Simulation summary

Formula  Space group  Functional  Result
GePt2Si  Pmc21  DFT-r2SCAN  net magnetization 0.00 μ_B/atom
Ba2LaO6Re  P21  DFT-r2SCAN  bulk modulus 113 GPa